DFT results

Compound & Space group & Case & Theory & Remark & Formation energy per atom [eV per atom] \\
\hline
ZrVMo$_{2}$N$_{4}$ & P$\bar{1}$ & - & HSE06 & doubtful: it includes the strain energy of another functional's geometry & -0.81 \\
RbCaClBr$_{2}$ & Cmcm & - & PBEsol & - & -2.18 \\
chalcopyrite MgSnSb$_{2}$ & - & - & PBEsol & - & -0.10 \\
CsLiCdSe$_{2}$ & Cm & - & r²SCAN & - & -1.23 \\
BaSrTl4Te4 & P2/m & - & r2SCAN+rVV10 & - & -1.01 \\
Y$_{4}$CoRh$_{5}$Sn$_{4}$ & Pm & - & HSE06 & doubtful: it includes the strain energy of another functional's geometry & -0.89 \\
La$_{2}$PdZnAs$_{2}$O$_{2}$ & P$\bar{4}$m2 & - & MACE-MPA-0 (machine-learned potential) & - & -1.92 \\
Ca$_{2}$Ni$_{4}$AgSn$_{3}$ & P$\bar{4}$m2 & - & PET-OMat-S (machine-learned potential) & - & -0.32 \\
Co$_{2}$Ni$_{3}$Pt$_{5}$Cu$_{6}$ & P1 & P1 ordering, 59% unlike pairs & r²SCAN & - & -0.05 \\
ordered Hf$_{0.75}$Zr$_{0.25}$O$_{2}$ & Pmmm & - & PBEsol & - & -3.59 \\
Mn$_{5}$Ir & Cmmm & - & PBEsol & - & -0.11 \\
BaMgLaTaO$_{6}$ & F$\bar{4}$3m & - & MACE-MPA-0 (machine-learned potential) & - & -3.18 \\
InCrFBrCl & Pmm2 & ferromagnetic & r²SCAN & - & -1.53 \\
Pb$_{2}$AgCuS$_{2}$F$_{2}$ & P$\bar{4}$m2 & - & r²SCAN & - & -1.16 \\
LiFe3C & Pm-3m & - & SevenNet-l3i5 (machine-learned potential) & - & 0.07 \\
RuRh2In3 & P4/mmm & - & AM05 & doubtful: it includes the strain energy of another functional's geometry & -0.27 \\